First-principles data

Compound & System & Method & Remark & Result \\
\hline
trigonal calcium hydroxide (0001) deposited on cubic titanium carbide (100) & - & r²SCAN+rVV10 & this method missed its lab check & total (electronic + ionic) dielectric constant of the film's bulk phase along the interface normal 4.34; bulk high-frequency dielectric constant of the film material along the film normal 2.49 \\
scheelite-structured calcium molybdate (112) with a cobalt (0001) overlayer & - & r²SCAN+rVV10 & the interface didn't stay intact; this method failed a lab check: a work of adhesion's change between two substrates & work of separation 1.09 J/m^2; adhesion work (no more than twice the surface energy of the metal) 1.09 J/m^2; wetting angle 125 ° \\
monolayer molybdenum diselenide contacted by tantalum carbide (100) & - & r²SCAN+rVV10 with HSE06 band edges & this method failed a lab check: a barrier's change between two contacts, against spectra & Φ$_{Bn}$ 0.309 eV; Φ$_{Bp}$ 1.496 eV \\
amorphous SiO2/largely crystalline HfO2 with an oxide layer of Po, at 3.6×10¹⁴ cations/cm² & - & DFT (r2SCAN) & a learned potential made the glass; this method failed its lab check & thickness increment Δt 1.597 Å; per-cation energy referenced to the corresponding crystalline oxide -0.009 eV \\
α-CaF$_{2}$ (111) deposited on monoclinic zinc pyrovanadate (110) & - & r²SCAN+rVV10 & - & work of separation 0.86 J/m^2; minimum distance across the interface d$_{min}$ 2.10 Å; dipole potential step across the interface -1.00 eV \\
rhombohedral Pd$_{20}$Te$_{7}$ (01$\bar{1}$2) deposited on orthorhombic perovskite barium titanate (100) & - & r²SCAN+rVV10 & this method failed a lab check: work of separation & work of separation 0.99 J/m^2 \\
Al$_{0.75}$Ga$_{0.25}$As/In$_{0.125}$Ga$_{0.875}$As heterojunction, (001) orientation, at the in-plane lattice constant of GaAs & - & HSE06 with spin–orbit coupling & - & ΔE$_{c}$ (In$_{0.125}$Ga$_{0.875}$As relative to Al$_{0.75}$Ga$_{0.25}$As) -0.386 eV; ΔE$_{v}$ (Al$_{0.75}$Ga$_{0.25}$As relative to In$_{0.125}$Ga$_{0.875}$As) -0.485 eV; computed E$_{g}$(Al$_{0.75}$Ga$_{0.25}$As) 1.961 eV; computed E$_{g}$(In$_{0.125}$Ga$_{0.875}$As) 1.089 eV \\
germanium (110) contacted by ZrZn & - & r²SCAN with HSE06 band edges & this method failed its lab check & Φ$_{Bn}$ 0.50 eV; Φ$_{Bp}$ 0.16 eV \\
Be$_{3}$Y electrode on a-Al$_{2}$O$_{3}$ & - & DFT (r2SCAN) & a learned potential made the glass & vacuum WF of the gate electrode with the dielectric removed 2.940 eV; unrelaxed W$_{ad}$ 3.063 J/m^2 \\
largely disordered Cr$_{3}$Tl electrode on a-HfO$_{2}$, with 7 O/nm² at the interface & - & DFT (r2SCAN) & a learned potential made the glass; this method failed its lab check & effective work function 4.413 eV \\
orthorhombic tin monosulfide (100) with a titanium disilicide (021) [Cmcm] overlayer & - & r²SCAN+rVV10 with HSE06 band edges & this method failed a lab check: a barrier's change between two metals on one substrate & Φ$_{Bn}$ 0.71 eV; Φ$_{Bp}$ 0.52 eV \\
MoSi$_{2}$(110)/Si(111) interface with Pt substituted for Mo & areal density 1.95 × 10¹⁴ cm⁻² & hybrid DFT (HSE06) & another sort of site lies lower; a nearly equal site gives another shift; the contact is strongly strained; this method puts another site lower; a lone dopant may differ; an idealized interface; the same calculation in r2SCAN failed its lab check & impurity segregation energy (interface minus bulk MoSi$_{2}$) -1.81 eV \\